Calculated properties

Task: estimate the evGW0@r2SCAN result for KNbI5Cl [P1].
Answer: computed min. direct gap 2.007 eV

Task: estimate the DFT-HSE06 result for SnGeO2 [Pc].
Answer: computed min. direct gap 2.865 eV and median ħω of optical transitions 5.603 eV